We ran r2SCAN+rVV10 on C8H12O2 (space group P21) and found that its m*_h,b is 1.8 mₑ.
When Sc5Pt2As (space group I4/mcm) is calculated with r²SCAN, the E_form is -1.1 eV atom⁻¹.
We ran r²SCAN on Sc2Rh5GaB2 (space group P4/mbm) and found that its volume-normalized absorption cross section of a small nanosphere in water (400–700 nm) is 13 μm²/μm³ and its volume-normalized absorption cross section of a small nanosphere in water (700–1350 nm) is 5.1 μm²/μm³.
When La2SnSi (space group Amm2) is calculated with r²SCAN, the electric field gradient V_zz at Sn is -16.1 ×10²¹ V/m², the η_Q(Sn) is 0.46, the electric field gradient V_zz at Si is -3.55 ×10²¹ V/m² and the η_Q(Si) is 0.65.
We ran r²SCAN on La2Rh3PdSi4 (space group P-4m2) and found that its bare Drude plasma energy is 3.96 eV, its minimum Drude plasma frequency over polarization directions is 2.38 eV, its energy of the lowest plasmon mode is 15.77 eV, its Q_LSP (−ε′/ε″) at 633 nm is 0.26, its absorptance averaged over the solar spectrum in the opaque limit is 41 % and its luminous transmittance of a 10 nm thick film is 39 %.
When Ni2Pt2Cu (space group Immm) is calculated with r²SCAN, the mean imaginary dielectric constant ε₂ due to interband transitions at wavelengths of 800 to 2500 nm is 66.
We ran HSE on Tl2InPuS4 (space group P2/m) and found that its calculated band gap is 0.7 eV.
We ran r2SCAN+rVV10 on C9H9N5O3 (space group Cc) and found that its calculated band gap is 2.4 eV.
We ran r²SCAN on TiCrMnIr (space group F-43m) and found that its E_form is -0.5 eV atom⁻¹.
When Zr6IrN4 (space group Cmcm) is calculated with r²SCAN, the volume-normalized absorption cross section of a small nanosphere in water (400–700 nm) is 25 μm²/μm³ and the volume-normalized absorption cross section of a small nanosphere in water (700–1350 nm) is 4.5 μm²/μm³.
We ran r²SCAN on NiAlSn (space group F-43m) and found that its interband imaginary permittivity ε″ at 3 eV is 20 and its interband imaginary permittivity ε″ at 5 eV is 9.6.
When VOF (vanadium(III) oxyfluoride) (space group P21) is calculated with r2SCAN+U, the n-type DOS effective mass is 4.6 mₑ, the effective density of states in the conduction band at room temperature is 2.5e+20 cm⁻³, the energy of the next same-spin conduction band above the lowest conduction band is 0.02 eV, the energy offset to the CBM of the other spin channel is 1.49 eV, the effective hole mass is 5.4 mₑ and the density of states effective mass of holes is 4.0 mₑ.